| compound | symmetry | theory | mass density [g/cm3] | formation energy ΔEcp relative to the most competing phases [meV/atom] | cohesive energy Ec [eV per atom] |
|---|---|---|---|---|---|
| In2TaO5 | P2/c, no. 13 | DFT (r2SCAN) | 7.58 | 76 | 5.65 |